Simulation summary

copper germanium telluride (Imm2) | MS1 | mean density of states in a window of roughly ±0.2 eV centred on EF 0.163 states/eV per atom
neptunium trihydride (P-3m1), +1.2% biaxial strain parallel to (0001) | HSE06 | calculated VBM–CBM gap 0.00 eV
TaMoIr2Co4 (Amm2) | SevenNet-0 (machine-learned potential) | atomic volume 13.1 Å^3/atom
Al2TeS4 (C2/m), +3% shear, axes [010] and [100] | HSE06+D3 | calculated smallest direct gap 2.652 eV | directional harmonic mean hole mass ⟨1/mh*⟩⁻¹ 0.964 m0 | energy relative to the unstrained structure 0.212 meV atom⁻¹ | shear stress σs 0.089 GPa
Ba3PbW2O6F8 (P1), keeping the Ba3CaW2O6F8 lattice | HSE06 | calculated VBM–CBM gap 4.72 eV
TbPdAl5 (P4/mmm) | LDA (VWN) | mean density of states in a window of roughly ±0.2 eV centred on EF 1.550 states/eV per atom | degree of spin polarisation around EF -82.64 % | largest single-site spin moment (m_max) 5.871 Bohr magnetons
barium iron tantalate (P4/mmm), -1.6% biaxial strain parallel to (001) | GAM (remark: not the ground state) | atomic volume 13.9 Å^3/atom
NaMoF6 (Fm-3m) | BLYP (remark: doubtful: the average over energy may be far from the value at the Fermi level itself, and can even change the other way) | mean density of states in a window of roughly ±0.2 eV centred on EF 0.996 states/eV per atom
Sn7Si (P-4m2) | PBEsol | ΔEf 0.06 eV/atom
Pt2Ni3TiAl6 (Amm2) | PET-OMat-S (machine-learned potential) | G_Hill 41.94 GPa | Young's modulus (Voigt–Reuss–Hill average) 115.0 GPa | ν (Hill average) 0.371 | polycrystalline longitudinal sound velocity 5.114 km/s | polycrystalline shear wave velocity 2.314 km/s | ΘD (elastic) 324.6 K
tricobalt nitride (P6322), -0.5% biaxial strain parallel to (11-20) | PBEsol+DMFT | largest screened d-shell local moment in the paramagnetic phase 0.502 Bohr magnetons | largest instantaneous d-shell magnetic moment 1.551 Bohr magnetons | effective mass enhancement 2.023
Ti3Mo4 (I4/mmm), (001) plane strained biaxially by +1.6%, remaining dimensions unchanged | EAM (force field) | energy relative to the unstrained structure 11.05 meV atom⁻¹ | average in-plane stress (tensile positive) 6.531 GPa
W2TiSe6 (P-6m2) | LDA (remark: doubtful: it includes the strain energy of another functional's geometry) | ΔEf -0.71 eV/atom
V2Ta3Nb2C7 (R3m), +0.8% uniaxial strain along [0001] | PBEsol | mean density of states in a window of roughly ±0.4 eV centred on EF 0.398 states/eV per atom | energy relative to the unstrained structure 0.914 meV atom⁻¹ | tension-positive uniaxial stress 3.535 GPa
LaTaN2O (Fmmm), initial structure: Fmmm | HLE17 | median optical excitation energy 3.268 eV
Fe5Al3 (Cmmm), uniaxially strained by -1.5% along [001] | PBEsol | a-axis length 5.662 angstrom | b 7.971 angstrom | c-axis length 3.916 angstrom | theoretical density 6.768 g/cm3 | avg. NN distance rNN 2.406 angstrom | min. Fe–1NN distance 2.381 angstrom
CaRu2S5O (Cm), uniaxially strained by +1% along [100] | r²SCAN | a-axis length 6.374 angstrom | b 10.56 angstrom | c-axis length 4.479 angstrom | theoretical density 4.614 g/cm3 | avg. NN distance rNN 2.148 angstrom | min. Ca–1NN distance 2.231 angstrom
Ti3Ru (Immm) | LDA | ΔEf -0.41 eV/atom
SrAg4 (I4/mmm), +1.6% biaxial strain in the (100) plane | HSE06 | mean density of states in a window of roughly ±0.2 eV centred on EF 0.320 states/eV per atom
BaPb2Nb2O8 (R3m) | LDA (remark: doubtful: it includes the strain energy of another functional's geometry) | ΔEf -2.47 eV/atom
Zr2FeIn3 (P63/mmc), keeping the Zr2FeAl3 lattice | LDA | mean density of states in a window of roughly ±0.4 eV centred on EF 0.835 states/eV per atom
Ca2ScAgS4 (P2/m) | HSE06 | calculated smallest direct gap 2.151 eV | directional harmonic mean hole mass ⟨1/mh*⟩⁻¹ 0.572 m0
Rb2NiF5 (P4/mmm), spins ferromagnetic | WC | magnetic moment per atom 0.01 μB per atom
PdO2F (C2221), -1.5% biaxial strain parallel to (010) | r²SCAN | atomic volume 11.2 Å^3/atom
CsAlS2 (C2/c), uniaxially strained by -1.5% along [010] | PBEsol | conduction-band effective mass 0.32 m0
MgCdSe2 (P-4m2) | r²SCAN | B0 51 GPa
CdGe4Se5 (I4/mmm) | PET-OMat-S (machine-learned potential) (remark: without LO-TO splitting) | highest Γ-point phonon frequency 155 1/cm
LiZn2GaS4 (I-42m) | MACE-MPA-0+D3(BJ) (machine-learned potential) (remark: without LO-TO splitting) | highest Γ-point phonon frequency 426 1/cm
fluorite-type PtSn2 | GW (G0W0@PBE) | calculated VBM–CBM gap 0.00 eV
CdGa2S2Se2 (P1), keeping the MnGa2S2Se2 lattice | r²SCAN | G_Hill 23.25 GPa | Young's modulus (Voigt–Reuss–Hill average) 60.06 GPa | ν (Hill average) 0.292 | polycrystalline longitudinal sound velocity 4.067 km/s | polycrystalline shear wave velocity 2.206 km/s
TiSn3S8 (P3m1) | HSE06+D3(BJ) | calculated smallest direct gap 1.482 eV
C17H13F3O5S (P-1), external pressure of 2 GPa | HISS | calculated smallest direct gap 2.491 eV | directional harmonic mean hole mass ⟨1/mh*⟩⁻¹ 1.469 m0